Calculations on the nonpolar orthorhombic Pbcn polymorph of HfO2 at cation fractions of 3.12% Ca and 3.12% W (zero pressure, one Hf30CaWO64 SQS) with r²SCAN+rVV10 yield a volume per cation of 36.53 Å^3. Calculations on AlN (wurtzite), Zn content 16.7% and Ti content 16.7% of cation sites ((0001) layer under equibiaxial strain of -2%, one Al32Zn8Ti8N48 special quasi-random cell, domain-wall-free polarity inversion through the h-BN-like layered structure) with r²SCAN+rVV10 yield a transition-state volume per cation of 19.32 Å^3, a c/a ratio in the transition-state geometry of 1.497 and a calculated bandgap energy (at the transition state) of 0.8 eV.